TiNbMo (P3m1), (11-20) surface, 4.5 Å film by r2SCAN → mean nearest-neighbor separation 2.517 Å, height difference between the highest and lowest nuclei in the film 2.167 Å, shortest interatomic distance 2.509 Å